Within PBEsol, Sr2Mg6Sn3 in P-62m is found to have a bulk modulus of 37 GPa. Within r2SCAN+rVV10, a neutral B monovacancy (VB) in ScCuB in Cmcm (30-atom cell) is found to have a density of states within about 0.4 eV of the Fermi level of 0.376 states/eV per atom. Sc4CSn2(001) surface in I4/mmm (14.8 Å film) was studied in PBEsol, where its surface energy equals 0.69 J/m². Within HSE06, SrMg5P4 in P-3m1 is found to have a volume of 21.2 Å³ per atom.